Simulation summary

r2SCAN gives Si on Hf's site next to a vacancy of O in HfSiO4 (I41/amd) (charge +2, Cs symmetry, atom: the defect's Si, with 6 O and 1 Si as neighbours) a largest principal self-force constant with all other atoms frozen of 21.3 eV/Å², an on-site force constant along the intermediate principal axis (all other atoms fixed) of 17.6 eV/Å² and a self-force constant along the softest principal axis with the rest of the lattice frozen of 17.1 eV/Å².
transition-state theory on ωB97M-V//r2SCAN+rVV10 predicts that the reaction H* + H* → H2(g) (recombinative desorption; both atoms leave one Ge atom) with both atoms from the first of two neighbouring top atoms that aren't dimerised (GeH-H and GeH-H) on biaxially strained H-covered Ge(001)-(2×1), ε = −1.5% (2.48 nm² cell) (remark: r2SCAN+rVV10 missed its lab check on barriers) has a lg(k/s⁻¹) at 300 °C of -1.8, a lg(k/s⁻¹) at 400 °C of 0.5 and a lg(k/s⁻¹) at 500 °C of 2.2.
HSE06 predicts that the complex formed by a Cl-on-O substitution and a vacancy on the O sublattice (ClO–VO) in m-ZrO2 (charge -2, spin 1/2, on the O site with 4 Zr at a mean 2.21 Å and the O site with 3 Zr at a mean 2.09 Å, about C1 symmetry, nucleus: O with 4 Zr at 2.14 to 2.30 Å, 2.3 Å from the atom with the most spin) has a principal component of A(¹⁷O) with the smallest absolute value of -0.31 MHz, an intermediate-magnitude principal value of the ¹⁷O hyperfine tensor of 0.37 MHz, a ¹⁷O A-tensor eigenvalue of largest magnitude of -8.01 MHz and a core contribution to the ¹⁷O Fermi contact term of 1.22 MHz.
transition-state theory on r2SCAN+rVV10 predicts that the reaction Ru(tmm)(CO)3 → Ru(tmm)(CO)2* + CO (Ru(tmm)(CO)3 = tricarbonyl(trimethylenemethane)ruthenium) at a full inhibitor layer of butylphosphonic acid (bound by BuPO3H2 + OH* → PC4H10O3* + H2O; 1.4 per nm²) on amorphous WO3 with 4.1 OH/nm² (model of the native oxide on W) (1.46 nm² cell, gas at 10 Pa) (remark: not checked against measurements; an unconfirmed saddle; one patch of a glass that a learned potential made; with estimated vibrations) has a common logarithm of the net per-site reaction rate in s⁻¹ at 150 °C, competition from other reactions ignored of -12.8, a common logarithm of the net per-site reaction rate in s⁻¹ at 250 °C, competition from other reactions ignored of -10.5 and a common logarithm of the net per-site reaction rate in s⁻¹ at 350 °C, competition from other reactions ignored of -8.9.
r2SCAN gives an O atom (bonded to 3 Ga; 3.31 Å from the defect) at interstitial H (charge +1; as a hydroxyl; nearest metals Ga at 2.3 Å, Ga at 2.4 Å, Ga at 2.5 Å, Ga at 2.7 Å and Ga at 3.1 Å) in a-Ga2O3 (remark: such values missed their lab check; a learned potential made the glass) an oxygen-17 quadrupolar coupling C_Q of 5.62 MHz and a ηQ of 0.63.
r2SCAN predicts that a P-on-O substitution (PO) in MgO (Fm-3m) (neutral, 1 unpaired electron) has a smallest eigenvalue of the on-site force-constant matrix of P of 18.3 eV/Å², an intermediate principal on-site spring constant k_mid of phosphorus of 22.3 eV/Å² and an on-site force constant of P along the stiffest direction of 22.3 eV/Å².
harmonic transition-state theory on rev-vdW-DF2 predicts that the reaction CHCHC* → CHC* + CH* on Hf/N-terminated HfN(100) (remark: this method missed its lab check on barriers; the program warned about an electronic state) has a log10 k_fwd (s⁻¹) at 200 °C of -6.2, a log10 k_fwd (s⁻¹) at 300 °C of -2.7, a log10 k_fwd (s⁻¹) at 400 °C of -0.3 and a log10 kb (s⁻¹ per site, unit coverages) at 300 °C of 4.4.
PBEsol on r2SCAN geometries predicts that a single In impurity atom in a bond-switched amorphous SiO2 network at ordinary density (charge +1, mean over cells) (remark: not checked against measurements; the glass is a bond-switching model) has a diffusion barrier for 10 Å of travel starting at the global-minimum site of 0.87 eV.
rev-vdW-DF2 predicts that the reaction NH3* → NH2* + H* on Ru(0001) precovered with 0.6 cymene per nm² (1.59 nm² cell, cymene: p-cymene) has a dTS(N-H), breaking bond of 1.56 Å, a magnitude of the TS imaginary frequency with the slab atoms held fixed of 1142 1/cm, a net adsorbate charge at the transition state from Bader analysis of -0.27 e and a ΔZPE‡ (forward) of -0.25 eV.
r2SCAN+rVV10 predicts that Sn-doped polar orthorhombic (Pca2_1) Hf0.5Zr0.5O2 with Sn on 6.25% of the cation sites and uncompensated vacancies on 1.56% of the O sites (stress-free, one quasi-random Hf15Zr15Sn2O63 cell) has a crystal volume per cation-sublattice site of 33.57 Å^3 and a mean polar off-site displacement of the anion sublattice from fluorite of 0.277 Å.
r2SCAN+rVV10 predicts that initially clean, siloxane-capped alpha-quartz SiO2(0001) after adsorption of 3.5 × 10¹⁴ HCl molecules/cm² (1.44 nm² cell) (remark: a rebuilt layer, which a real surface needn't reach) has a pre-modification mean Bader charge of surface O that becomes bonded to 1 added H of -1.67 e, a post-modification mean Bader charge of surface O bound to 1 added H of -1.46 e, a mean d(O–Si) of intact back bonds, pre-modification, surface O receiving 1 added H of 1.609 Å and an avg. O-Si back bond length, modified surface, intact bonds, surface O with 1 added H of 1.609 Å.
PBE0-D3(BJ)//ωB97X-D3(BJ) predicts that dissociative electron ionisation of isolated Mo(PF3)2 (products: Mo(PF3), PF3⁺, 2 e⁻) (remark: not checked against measurements; a ground state's spin is unsure) has a thermodynamic threshold energy at 0 K of 12.75 eV.